Simulation summary

crystal; space group; theory; remark; result
Li2Pd5F12; R-3; r2SCAN; -; net spin moment 0.00 μB per atom
ErS2; P4/nmm, #129; r2SCAN; -; V/N 19.2 A^3/atom
CaRu2Ga2; I4/mmm, #139; r2SCAN; -; "maximum on-site magnetic moment 0.96 μB; saturation magnetisation μ_0M_s 0.00 T; magnitude of the spin polarisation P at the Fermi energy 0.0 %; energetic preference for ferromagnetism over the lowest-lying alternative ordering -2 meV per magnetic atom"
MoTeS; Pnma, #62; r2SCAN+D4; -; "density 6.49 g/cm3; energy relative to competing phases 138 meV/atom; DOS at the Fermi level 0.11 per eV per atom"
BaZnB2O5; C2, #5; PBE; -; net spin moment 0.00 μB per atom
InSnCl3; Cmcm; r2SCAN+rVV10; -; net spin moment 0.00 μB per atom
Sc2Pt3Zn; P21/m, #11; r2SCAN; -; E_form -1.04 eV atom⁻¹
GdPtAl2; Cmcm, #63; r2SCAN; the magnetic order is undecided; "maximum on-site magnetic moment 7.10 μB; saturation magnetisation μ_0M_s 0.00 T; magnitude of the spin polarisation P at the Fermi energy 0.0 %; energetic preference for ferromagnetism over the lowest-lying alternative ordering -1 meV per magnetic atom"